DFT results

| Compound | Case | Functional | Remark | Ir 4f7/2 BE (vs. EF, one-point calibration to experiment) [eV] | XPS chemical shift of Ir 4f7/2 from the substrate component [eV] |
|---|---|---|---|---|---|
| bare Ir(111) | surface Ir atom (bonded to 9 Ir, and to C and Co of the adsorbate; 0.2 Å above the adsorbate-free surface's top heavy atom; one of 2 alike) beside the adsorbed product of the step CoCp(CO)2 → Co(C5H5)(CO)* + CO*, coverage 0.98 per nm² | RPBE ΔSCF on r²SCAN+rVV10 geometries | its lab check passed, but had no case like this; the product may have lower forms | 60.43 | -0.38 |